| compound | space group | functional | result | experiment |
|---|---|---|---|---|
| Sr4GeSe5 | I4, tetragonal | r2SCAN+rVV10 | E_hull 57 meV per atom; cohesive energy 4.44 eV atom⁻¹; density 4.64 g cm⁻³ | - |
| CsRa2Nb3O10 | P4/mmm | r2SCAN | formation enthalpy -3.0 eV atom⁻¹ | - |
| ZrTiNi | Pnma | r2SCAN | stiffness coefficient c44 55.1 GPa; stiffness coefficient c55 30.8 GPa; stiffness coefficient c66 73.0 GPa | - |
| AgAl3 | P2/c, monoclinic | r2SCAN | ε2^inter(3 eV) 14; ε2^inter(5 eV) 2.5 | - |
| Cu4O(PO4)2 | P-1 | HSE06 | computed electronic band gap 3.8 eV | - |
| LiRa3IrO6 | C2/c | r2SCAN shifted to the HSE06 gap | computed absorption threshold measured from the band-gap energy 0.08 eV; direct-transition absorption onset at α = 10 × 10⁴ cm⁻¹ 2.04 eV; ideal solar cell efficiency for a 0.5 μm thick absorber with direct absorption only 20.5 % | - |
| K2LiMnCl5 | Cmc21, orthorhombic | r2SCAN+U+rVV10 | average net Bader charge per K atom 0.86 e; average net Bader charge per Li atom 0.91 e; average net Bader charge per Mn atom 1.42 e; average net Bader charge per Cl atom -0.81 e | - |
| KC4O3SF9 | P-1, triclinic | r2SCAN+rVV10 | hole effective mass along a 7.1 m0; hole mass mh at 3° off the b-axis 45 m0 | - |
| RhAuBi6 | R-3, rhombohedral | r2SCAN+rVV10 | density of states at the Fermi level 0.49 per eV per atom | - |
| RaBi2F12 | P1, triclinic | r2SCAN | volume per atom 17 Å³ per atom | - |
| L21 YbAu2In | - | r2SCAN | ε2^inter(0.5 eV) 162; ε2^inter(0.75 eV) 97; ε2^inter(1 eV) 61; ε2^inter(1.25 eV) 41; ε2^inter(1.5 eV) 21; ε2^inter(2 eV) 9.0 | - |
| Sc2Rh4Ga3 | C2/m, monoclinic | r2SCAN | real part of the relative permittivity at 633 nm -0.11; absorptive part ε2 of the complex permittivity for 633 nm light 20 | - |
| LaC | C2/m, monoclinic | r2SCAN | ε2^inter(0.5 eV) 43; ε2^inter(0.75 eV) 38; ε2^inter(1 eV) 28; ε2^inter(1.25 eV) 24; ε2^inter(1.5 eV) 17; ε2^inter(2 eV) 10 | - |
| LiCoRuF6 | P-31c | r2SCAN+U | unsigned quadrupole coupling constant (QCC) of Co 101 MHz; highest Co NQR frequency 21.7 MHz; electric field gradient (EFG) Vzz at ruthenium nuclei 19.3 ×10²¹ V/m²; EFG asymmetry (Ru) 0.00; unsigned quadrupole coupling constant (QCC) of Ru 214 MHz; highest Ru NQR frequency 64.3 MHz | - |
| VW2Mo2 | R-3m, rhombohedral | r2SCAN | W–Mo nearest-neighbor distance 2.69 angstrom; V–Mo nearest-neighbor distance 2.71 angstrom | - |
| EuI3O9 | P21/c, monoclinic | r2SCAN | effective electron mass in the b direction 25 m0 | - |
| Br | Cmce, orthorhombic | r2SCAN+rVV10 | ∂Eg/∂p -45.1 meV/GPa; computed derivative of the band gap with respect to ln V 0.62 eV; computed direct band gap deformation potential ∂Eg,dir/∂ln V -0.10 eV; bulk modulus under hydrostatic loading 13.7 GPa | bulk modulus = 12.2 GPa (solid) |
| Ni3B7O13I | F-43c | HSE06 | computed min. direct gap 4.01 eV; computed band gap with SOC 3.83 eV | - |
| Sr3Ca5Mn8O21 | P1, triclinic | r2SCAN+U | saturation magnetization 0.78 T; Fermi-level spin polarization 100 % | - |
| C14H12Cl2Cu2N6 | C2/c, monoclinic | r2SCAN+rVV10 shifted to the HSE06 gap | n (λ = 589 nm, E nearly ⊥ bc) 1.66; n(589 nm) at 9° from c 2.25; index of refraction for b-polarized light (589 nm) 2.33 | - |
| Tl2NpGeS4 | P2/m, monoclinic | r2SCAN+rVV10 | effective electron mass in the b direction 2.6 m0; effective electron mass in the c direction 3.4 m0 | - |
| WN2 | Fd-3m, cubic | r2SCAN | bulk-to-shear modulus ratio 4.66; longitudinal sound velocity 6.07 km/s; transverse speed of sound 2.48 km/s; Debye sound velocity vD 2.81 km/s; characteristic Debye temperature Θ 284 K; minimum lattice thermal conductivity κ_min 0.71 W/(m·K) | - |
| La3Ag3Al8 | Immm, orthorhombic | r2SCAN | density of states at the Fermi level 0.23 per eV per atom | - |
| Au2InSnBi | C2/m, monoclinic | r2SCAN+rVV10 | Au 5d PDOS at EF (states/eV/Au atom) 0.099; In 5s PDOS at EF (states/eV/In atom) 0.13; In 5p PDOS at EF (states/eV/In atom) 0.31; Sn 5s PDOS at EF (states/eV/Sn atom) 0.13; Sn 5p PDOS at EF (states/eV/Sn atom) 0.36; Bi 6s PDOS at EF (states/eV/Bi atom) 0.048 | - |